| Formula | Space group | Case | Method | Result |
|---|---|---|---|---|
| LiPb2CuO4 | I4mm | - | r²SCAN | volume 16 A^3/atom |
| AuOCl | R-3 | - | r²SCAN+rVV10 | elastic shear modulus 20 GPa; Young's modulus 53 GPa |
| Li5Cr3O8 | P1 | gap: HSE06, wavelength: 589, thickness: 500 | r²SCAN+U with independent particles and HSE06's gap, where absorption reaches 1 per μm | photon energy at which the absorption coefficient reaches 1 μm⁻¹ 1.83 eV |
| Co3Te2O10 | C2/m | - | r²SCAN+U+rVV10 | ρ 6.62 g/cc |